First-principles data

Formula; Method; Remark; Highest Γ-point phonon frequency [cm^-1]
grattarolaite (Fe₃PO₇); MACE-MPA-0 (machine-learned potential); "not the ground state; without LO-TO splitting"; 928